Simulation summary

splitting of a free GeH₂FCl molecule into neutral GeHFCl and H fragments | CCSD(T)//ωB97X-D3(BJ) (remark: not checked against measurements) | bond dissociation energy at 0 K: 3.55 eV
β-Si₃N₄(0001) surface with 6.0 NH₂ and 6.0 NH groups per nm², O atom (in CH3O3S, which has no bond to the surface; bonded to S; accepting an H bond from N; one of 3 alike) of reacted MeSO3H (split into CH3O3S (with no bond to the surface) and H (on N)), surface coverage 0.67 nm⁻² | HSE06 ΔSCF on r2SCAN+rVV10 geometries (remark: its lab check passed, but had no case like this; other products may be lower) | core-level O 1s binding energy (from the vacuum level of the adsorbate-free surface, calibrated to one measured line): 535.27 eV